Computed values

r2SCAN+rVV10 on rev-vdW-DF2 geometries run on clean Al(111), ordered monolayer of the phosphonic acid C2H7O3P (R-PO(OH)2 → RPO3H* + ½ H2, R = ethyl), grafting density 4.15 molecules/nm², 2 per simulation cell (remark: not checked against measurements) finished: substrate work function before coating = 4.15 eV
rev-vdW-DF2 run on bare Ir(111), ordered monolayer of the carboxylic acid C12H22O2 (R-COOH → RCOO* + ½ H2, R = undec-10-enyl), 3.93 molecules per nm², 1 per cell (remark: not checked against measurements) finished: substrate work function before coating = 5.78 eV
optB88-vdW on rev-vdW-DF2 geometries run on bare Ta(110), ordered monolayer of the amine C12H27N (R-NH2 → RNH2*, R = dodecyl), 3.72 molecules per nm², 2 per cell (remark: not checked against measurements; noisy by about 0.05 eV) finished: substrate work function before coating = 4.99 eV
rev-vdW-DF2 run on clean Cu(100), ordered monolayer of the thiol C7H8S (R-SH → RS* + ½ H2, R = benzyl), grafting density 5.26 molecules/nm², 2 per simulation cell (remark: not checked against measurements) finished: substrate work function before coating = 4.81 eV
rev-vdW-DF2 run on pristine RuO2(110), ordered monolayer of the alcohol C4H10O (R-OH → RO* + H*, R = butyl, H* on a surface anion), grafting density 2.55 molecules/nm², 1 per simulation cell (remark: not checked against measurements; r2SCAN+rVV10's magnetism here may be an artefact) finished: substrate work function before coating = 5.68 eV
optB88-vdW on rev-vdW-DF2 geometries run on clean Pt(111), ordered monolayer of the alcohol C8H18O (R-OH → RO* + ½ H2, R = octyl), grafting density 3.75 molecules/nm², 1 per simulation cell (remark: not checked against measurements; noisy by about 0.05 eV) finished: substrate work function before coating = 6.00 eV
optB88-vdW on rev-vdW-DF2 geometries run on pristine RuAl(110), ordered monolayer of the carboxylic acid C12H24O3 (R-COOH → RCOO* + ½ H2, R = 11-hydroxyundecyl), grafting density 3.19 molecules/nm², 2 per simulation cell (remark: not checked against measurements; r2SCAN+rVV10's magnetism here may be an artefact; noisy by about 0.05 eV) finished: substrate work function before coating = 4.92 eV